We ran r2SCAN on MgSc2SnO6 [R3] (at 300 K) and found that its lattice thermal conductivity along the a axis within a single 100 nm grain is 6.0 W/(m K), its b-axis lattice thermal conductivity of a single 100 nm grain is 6.0 W/(m K) and its lattice thermal conductivity κL of an individual 100 nm crystallite along the c axis is 5.6 W/(m K).
We ran r2SCAN+U on U2(C2O4)F6·2H2O [C2/c] and found that its F_vib(50 K) is 125 meV per atom, its F_vib(100 K) is 123 meV per atom, its F_vib(200 K) is 114 meV per atom, its F_vib(298 K) is 98 meV per atom, its F_vib(600 K) is 19 meV per atom and its F_vib(1000 K) is -134 meV per atom.